Calculated properties

## MeCpH adsorbed on Si-terminated PtSi(011) (axes b < a < c), MeCpH: 1-methylcyclopentadiene
optB88-vdW//rev-vdW-DF2 results
remark: the same calculation in rev-vdW-DF2 missed its lab check on binding energies
harmonic Gibbs free energy of adsorption at 10 Pa and 200 °C: -0.70 eV
harmonic Gibbs free energy of adsorption at 10 Pa and 300 °C: -0.41 eV
harmonic Gibbs free energy of adsorption at 10 Pa and 400 °C: -0.11 eV

## D022-Ga$_3$Ti [I4/mmm, tetragonal], single-crystalline, (111) top surface, in-plane current with I ⟂ [1$\bar{1}$0], specularity parameter p = 0 at all surfaces
r2SCAN + a Boltzmann size-effect model results
remark: not checked against measurements; its bulk resistivity comes from a calculation that missed its lab check
electrical resistivity as a 5 nm thin film at 295 K: 26.4 uOhm cm
electrical resistivity as a 10 nm thin film at 295 K: 19.8 uOhm cm
electrical resistivity as a 20 nm thin film at 295 K: 16.1 uOhm cm

## a 3-atom Ir cluster on Cu(100), lowest form found, unreacted with the surface
DFT (PBEsol) results
remark: the same calculation in r2SCAN+rVV10 missed its lab check; rests on an intact structure that is metastable against reacting with the surface
E$_b$/n relative to isolated adatoms (positive = attractive): 0.87 eV
dissociation energy for loss of one atom as an isolated adatom: 1.57 eV
E/atom above the bulk metal: 1.76 eV
E$_b$/n relative to isolated gas-phase atoms (positive = bound): 6.62 eV

## aluminum arsenide [F$\bar{4}$3m, cubic], S_As at the ISF on the (111) plane, charge state +1
r2SCAN meta-GGA results
net atomic charge of S from Bader analysis, site nearest the fault plane: -1.67 e
nearest-neighbour distance of S at the site closest to the fault plane: 2.473 Å
Bader charge of S far from the fault: -1.67 e
shortest bond length of S in the bulk-like region away from the fault: 2.473 Å

## Ni_2 cluster adsorbed on a freestanding MoS$_2$ monolayer with a top-side S vacancy concentration of 1/16, putative global minimum, unreacted with the surface
rev-vdW-DF2 results
remark: the same calculation in r2SCAN+rVV10 missed its lab check; the program warned about an electronic state
E$_b$/n relative to isolated gas-phase atoms (positive = bound): 3.85 eV

## atomic chlorine on the bare germanium (100) surface with p(2×2) tilted dimers, θ = 0.78 nm⁻²
RPBE-D3//r2SCAN+rVV10 results
remark: the same calculation in r2SCAN+rVV10 missed its lab check
adsorption energy (negative if bound): -3.09 eV
adsorption energy per half Cl$_2$ molecule consumed, free Cl$_2$ as reference: -1.79 eV

## OsO$_3$⁻ formation by electron attachment to gas-phase OsO$_4$ with loss of a neutral oxygen atom
CCSD(T)//ωB97X-D3(BJ) results
remark: not checked against measurements; a large triples correction
thermochemical threshold E$_{th}$(0 K): 2.12 eV

## clean Al0.25Ga0.75N(10-10), reaction NH3(g) → NH2* + H* (dissociative adsorption; NH2 goes to the Ga atom and H to the N atom) at two bonded surface atoms (bare Ga and bare N), 1.29 nm² cell
rev-vdW-DF2//r2SCAN+rVV10 results
remark: r2SCAN+rVV10 missed its lab check on barriers; one random arrangement of the alloy
E$_{TS}$ − E(separated reactants): -0.70 eV
reverse activation barrier E$_a$(rev): 1.24 eV